| formula | case | functional | remark | result |
|---|---|---|---|---|
| gaseous Rh(acac)(C2H4)2 | name: (acetylacetonato)bis(ethylene)rhodium | ωB97M-V//ωB97X-D3(BJ) | - | Rh(4d) character of the attached electron's orbital at the anion's equilibrium geometry 69 %; C(2p) character of the attached electron's orbital at the anion's equilibrium geometry 12 %; O(2p) character of the attached electron's orbital at the anion's equilibrium geometry 9 %; Rh(5s) character of the attached electron's orbital at the anion's equilibrium geometry 5 %; excess-electron orbital RMS radius (optimised anion) 1.5 Å |
| gaseous RhCl(CO)2 | name: dicarbonylchlororhodium | ωB97M-V//ωB97X-D3(BJ) | - | Rh(4d) character of the attached electron's orbital at the anion's equilibrium geometry 45 %; C(2p) character of the attached electron's orbital at the anion's equilibrium geometry 17 %; C(2s) character of the attached electron's orbital at the anion's equilibrium geometry 16 %; Cl(3p) character of the attached electron's orbital at the anion's equilibrium geometry 8 %; O(2p) character of the attached electron's orbital at the anion's equilibrium geometry 7 %; portion of the geometry-optimised anion's extra-electron orbital falling outside the shells occupied in the free atoms 7 % |
| gaseous Rh(thd)(CO) | name: carbonyl(2,2,6,6-tetramethyl-3,5-heptanedionato)rhodium | ωB97M-V//ωB97X-D3(BJ) | - | Rh(4d) character of the attached electron's orbital at the anion's equilibrium geometry 52 %; Rh(5s) character of the attached electron's orbital at the anion's equilibrium geometry 31 %; O(2p) character of the attached electron's orbital at the anion's equilibrium geometry 6 %; C(2p) character of the attached electron's orbital at the anion's equilibrium geometry 4 %; excess-electron orbital RMS radius (optimised anion) 1.6 Å |
| gaseous Rh(iPr-amd)(CO) | name: carbonyl(N,N'-diisopropylacetamidinato)rhodium | ωB97M-V//ωB97X-D3(BJ) | - | Rh(4d) character of the attached electron's orbital at the anion's equilibrium geometry 44 %; Rh(5s) character of the attached electron's orbital at the anion's equilibrium geometry 30 %; N(2p) character of the attached electron's orbital at the anion's equilibrium geometry 7 %; C(2p) character of the attached electron's orbital at the anion's equilibrium geometry 7 %; excess-electron orbital RMS radius (optimised anion) 1.8 Å |
| gaseous Rh(EtCp)(cod) | name: (1,5-cyclooctadiene)(ethylcyclopentadienyl)rhodium | ωB97M-V//ωB97X-D3(BJ) | the ion is at best metastable | Rh(4d) character of the attached electron's orbital at the anion's equilibrium geometry 51 %; C(2p) character of the attached electron's orbital at the anion's equilibrium geometry 41 %; excess-electron orbital RMS radius (optimised anion) 2.1 Å |
| gaseous RhH3 | name: rhodium trihydride | ωB97M-V//ωB97X-D3(BJ) | - | Rh(4d) character of the attached electron's orbital at the anion's equilibrium geometry 100 %; excess-electron orbital RMS radius (optimised anion) 1.0 Å |
| gaseous Rh(CO)(PMe3) | name: carbonyl(trimethylphosphine)rhodium | ωB97M-V//ωB97X-D3(BJ) | - | Rh(4d) character of the attached electron's orbital at the anion's equilibrium geometry 65 %; Rh(5s) character of the attached electron's orbital at the anion's equilibrium geometry 21 %; C(2s) character of the attached electron's orbital at the anion's equilibrium geometry 4 %; excess-electron orbital RMS radius (optimised anion) 1.6 Å |
| gaseous RhCp(C2Me2) | name: (2-butyne)(cyclopentadienyl)rhodium | ωB97M-V//ωB97X-D3(BJ) | - | Rh(4d) character of the attached electron's orbital at the anion's equilibrium geometry 57 %; C(2p) character of the attached electron's orbital at the anion's equilibrium geometry 40 %; excess-electron orbital RMS radius (optimised anion) 1.9 Å |